1. Ba3 La2 N6 U1 in C2/m, #12: r²SCAN electric field gradient Vzz at La 17.5 ×10²¹ V/m², asymmetry parameter η of the La EFG tensor 0.10, modulus of the lanthanum nuclear quadrupole coupling e²Qq/h 87.1 MHz, highest zero-field quadrupole resonance frequency of the La nuclei 18.7 MHz
2. Sr1 Y5 in Amm2, #38: r²SCAN electric field gradient Vzz at Sr -2.93 ×10²¹ V/m², asymmetry parameter η of the Sr EFG tensor 0.94, modulus of the strontium nuclear quadrupole coupling e²Qq/h 21.6 MHz, highest zero-field quadrupole resonance frequency of the Sr nuclei 3.33 MHz
3. Cu1 O8 P2 Sr2 in C2/m, #12: r²SCAN+U electric field gradient Vzz at Sr -5.02 ×10²¹ V/m², asymmetry parameter η of the Sr EFG tensor 0.43, modulus of the strontium nuclear quadrupole coupling e²Qq/h 37.0 MHz, highest zero-field quadrupole resonance frequency of the Sr nuclei 6.08 MHz, electric field gradient Vzz at Cu -8.74 ×10²¹ V/m², asymmetry parameter η of the Cu EFG tensor 0.13
4. Br3 Sb1 Sr2 Yb1 in P4/mmm, #123: r²SCAN+rVV10 electric field gradient Vzz at Sr -8.97 ×10²¹ V/m², asymmetry parameter η of the Sr EFG tensor 0.20, modulus of the strontium nuclear quadrupole coupling e²Qq/h 66.1 MHz, highest zero-field quadrupole resonance frequency of the Sr nuclei 11.0 MHz, electric field gradient Vzz at Sb 4.67 ×10²¹ V/m², asymmetry parameter η of the Sb EFG tensor 0.00